DFT results

Ga substituting for As near the interface of Al2O3 with As-terminated GaAs(001), 1.5 Å into the GaAs from interface 2, the lower As-terminated (001) face of GaAs against Al2O3, at a site bonded to 1 Al + 1 As + 2 Ga by HISS (remark: one site in one model; includes a wider rearrangement of the stack; not converged with the cell's size; the same calculation in HSE06 missed its lab check) => +2/0 trap level above the GaAs valence band edge 0.51 eV
single arsenic vacancy near the interface of fully strained In0.5Ga0.5P on (001)-oriented GaAs, 4.9-Å depth into GaAs relative to interface 1, bonded to 4 Ga atoms by HISS (remark: one site in one model; the same calculation in HSE06 missed its lab check) => +3/+1 trap level above the GaAs valence band edge 0.15 eV, +1/-1 trap level above the GaAs valence band edge 0.98 eV
interstitial H near the interface of HfO2 on Ga-terminated GaAs(001), 0.1 Å into the amorphous HfO2 from interface 2, the lower cation-terminated (001) face of GaAs against HfO2, bonded to 1 O at charge +1, bonded to 1 Ga + 1 Hf at charge -1 by r²SCAN (remark: one site in one model; the same calculation in HSE06 missed its lab check) => +1/-1 trap level above the GaAs valence band edge 0.72 eV